r2SCAN predicts that the (101) face of Pd₃Al (space group No. 140) (8.9 Å film) has a density of states N(E) averaged over approximately E_F ± 0.2 eV of 0.383 states/eV per atom.